Simulation summary

* Zn2Al2S5 (P21): r2SCAN depth of absorption at 30.4 nm by TDDFT 99.3 nm, depth of absorption at 58.4 nm by TDDFT 21.4 nm, reflectance at 30.4 nm by TDDFT 0.19 %, reflectance at 58.4 nm by TDDFT 7.3 %
* Ga2P4Sr3 (C2/c): TASK calculated excess of the least direct gap over the band gap in TASK 0.14 eV
* PaP2 (P4/nmm): r2SCAN+rVV10 formation energy -1.17 eV/atom
* Ni2Te3O8 (C2/c): r2SCAN+U magnetic moment 0.00 μB/atom
* antiperovskite CFe3Ga: OFR2 density 7.78 g/cm³, states at Fermi level 0.60 per eV per atom
* AsLa5Te4 (I4/mmm): r2SCAN density 6.37 g/cm³, energy above competing phases 23 meV/atom, cohesive energy 5.00 eV/atom, states at Fermi level 0.58 per eV per atom
* CdZn3S4 (I-42m), bands: hse06, direction: fastest, kelvin: 300, field: 100, length: 50: ensemble Monte Carlo (on r2SCAN's valleys corrected by HSE06) mean velocity of electrons over their first 50 nm at 100 kV/cm 2.18 10⁷ cm/s, electron mobility along the field by Monte Carlo 500 cm²/(V s)
* ferroelectric Al2BaO4, temperature: 300, mass of: Al, mass: 69.7: Boltzmann equation in r2SCAN, with Al's mass set to 69.7 mean lattice thermal conductivity at 300 K by the Boltzmann equation in r2SCAN, with one element's mass changed 1.18 W/(m K), lattice thermal conductivity in its best direction at 300 K by the Boltzmann equation in r2SCAN, with one element's mass changed 1.69 W/(m K), lattice thermal conductivity in its worst direction at 300 K by the Boltzmann equation in r2SCAN, with one element's mass changed 0.92 W/(m K), ratio of the best direction's lattice thermal conductivity to the worst's at 300 K by the Boltzmann equation in r2SCAN, with one element's mass changed 1.83, mean lattice thermal conductivity with one isotope of each element at 300 K by the Boltzmann equation in r2SCAN, with one element's mass changed 1.18 W/(m K), mean width of the phonons, as a share of their frequency, at 300 K by the Boltzmann equation in r2SCAN, with one element's mass changed 5.71 %
* HgZnSeS (R3m): G0W0@r2SCAN (with r2SCAN's spin-orbit coupling added) calculated least direct gap by G0W0 with spin-orbit coupling 1.18 eV, calculated excess of the least direct gap over the band gap by G0W0 with spin-orbit coupling 0.00 eV
* theta-Al2Cu: r2SCAN ratio of the second-greatest to the greatest of the three principal plasma energies 0.94, share of sunlight that a flat surface absorbs 23 %, transmittance of daylight through a film 200 nm thick 0.00 %, plasmonic quality −ε1/ε2 at 555 nm 0.38, reflectance at 555 nm 73 %, contrast of the reflectance between polarisations at 555 nm 12 points
* Co4Ti5V (P4/mmm): r2SCAN formation energy -0.31 eV/atom
* Bi2Ti4Zn (I4/mcm): r2SCAN largest atomic moment 0.93 μB, magnetisation 0.41 T, size of the spin polarisation at Fermi level 25 %, lead of parallel spins over the best other order 13 meV per magnetic atom